| Formula | Case | Theory | Remark | Result |
|---|---|---|---|---|
| amorphous SiO₂ surface with an OH density of 4.1 nm⁻² | etch step (*O)3SiF + HF(g) + NH3(g) → (*O)2SiF2 + *OH + NH3(g) (HF breaking the Si-O back bond, with NH3 as the proton's relay), starting geometry around one Si atom: Si-F bond of 1.59 Å, Si-O bonds of 1.60, 1.63 and 1.63 Å, in a cell of 1.45 nm² | RPBE//r²SCAN+rVV10 | r2SCAN+rVV10 missed its lab check on barriers; a better way to the gas may need less; one patch of a glass that a learned potential made; one site of one small amorphous model; the reference surface relaxed to a lower form; the surface is metastable, as it has a lower form | overall barrier (largest rise from any state to a later one, desorption included) 0.80 eV |
| S migration toward the Si/Ti-terminated (0001) face of Ti₅Si₃ from just beneath it | sulfur at 2.1 atoms per nm², moving from its lowest energy minimum at depths of 2.15 to 4.3 Å to its lowest at depths up to 2.15 Å | r²SCAN+rVV10 on rescaled rev-vdW-DF2 geometries | not checked against measurements; the slab may have a lower magnetic state | overall barrier (without zero-point energy) 3.94 eV |
| outward H diffusion at Pd(111) | adsorbed hydrogen at 10.1 atoms per nm² (6 per cell), only the most loosely bound atom below the surface, moving from its most favorable site between 2.15 and 4.3 Å deep to the most favorable one at most 2.15 Å deep | r²SCAN+rVV10 on rescaled rev-vdW-DF2 geometries | not checked against measurements | overall barrier (without zero-point energy) 0.14 eV |
| H diffusion away from the bulk at the Al-terminated NiAl(100) surface | adsorbate density 10.6 H nm⁻² (7/cell), subsurface-to-surface path of the weakest-bound atom between its lowest-energy sites, initial depth up to 2.15 Å, remaining adsorbates on the surface | BEEF-vdW on rescaled rev-vdW-DF2 geometries | not checked against measurements | overall barrier (without zero-point energy) 0.07 eV |
| Ta(110) with 3.3×10¹⁴ F/cm² on its terrace | etch step *TaF2 + *F → TaF3(g) (the Ta is an adatom, and takes F from the terrace), A = 1.23 nm² per surface cell | rev-vdW-DF2//r²SCAN+rVV10 | not checked against measurements; a structure isn't fully relaxed | overall barrier (largest rise from any state to a later one, desorption included) 4.09 eV |
| hydroxylated wurtzite ZnO(0001) with 5.6 bridging OH/nm² | reaction O-H* + ZrCp(NMe2)3 → O-Zr(C5H5)(NMe2)2* + HNMe2 (first ligand exchange), lateral cell area of 1.08 nm² | r²SCAN+rVV10 | this method missed its lab check on barriers; other bonds change too; the path ends above the lowest product, and the step's own rise may be far lower; the polar slab has an unscreened field | overall barrier (largest rise from any state to a later one, desorption included) 0.45 eV |
| Ru(10-10) with 4.4×10¹⁴ F/cm² on its terrace | etch step *RuF4 + *F → RuF5(g) (the Ru is an adatom, and takes F from the terrace), A = 0.92 nm² per surface cell | rev-vdW-DF2//r²SCAN+rVV10 | not checked against measurements; a structure isn't fully relaxed; its electronic state is in doubt; other bonds change too; r2SCAN+rVV10's magnetism here may be an artefact; the open-shell product is less sure | overall barrier (largest rise from any state to a later one, desorption included) 5.51 eV |
| inward diffusion of B at the ferromagnetic Ni(100) surface | 1.8 B atoms/nm², from its most stable site on the surface to that up to 2.15 Å deep | rev-vdW-DF2 | not checked against measurements | overall barrier (without zero-point energy) 0.85 eV; zero-point correction to the barrier -0.02 eV; rate prefactor (300 °C) 7.1e+12 s⁻¹ |
| outward O diffusion at Ti(0001) | oxygen at 1.9 atoms per nm², moving from its lowest energy minimum at depths of 2.15 to 4.3 Å to its lowest at depths up to 2.15 Å | RPBE on rescaled rev-vdW-DF2 geometries | the same calculation in rev-vdW-DF2 missed its lab check; magnetic, but relaxed without spin; a lower route may have been missed | overall barrier (without zero-point energy) 2.13 eV |
| chlorine-terminated Ge(001)-2×1 surface | reaction P(SiH3)3(g) + Cl* → P(SiH3)2* + SiH3Cl(g) (exchange with a surface group; the two bonds swap partners) at a surface Ge atom, lateral cell area of 2.56 nm² | r²SCAN+rVV10 | not checked against measurements; includes a rearrangement after desorption | overall barrier (largest rise from any state to a later one, desorption included) 0.64 eV |
| ZnF₂ (110) surface | ligand transfer F* + NbCl5 → Cl* + NbFCl4, which hands Cl to a top Zn atom (originally bonded to 5 F), A = 1.65 nm² per surface cell | ωB97M-V//r²SCAN+rVV10 | r2SCAN+rVV10 missed its lab check on barriers; a higher saddle may lie on the way; a lower path may exist; a more strongly bound state lies off this path; the product has a lower form; the saddle may be that of another motion | overall barrier (largest rise from any state to a later one, desorption included) 1.82 eV |
| fluorinated monoclinic HfO2(-111), with 18.3 F per nm² | ligand transfer F* + SiFCl3 → Cl* + SiF2Cl2, which hands Cl to a top Hf atom (originally bonded to 5 F and 3 O), 1.31 nm² cell | ωB97M-V//r²SCAN+rVV10 | r2SCAN+rVV10 missed its lab check on barriers; other bonds change too; the barrier may be largely the molecule's release from another site; the product has a lower form; the starting site has a lower form; the surface is metastable, as it has a lower form | overall barrier (largest rise from any state to a later one, desorption included) 1.32 eV |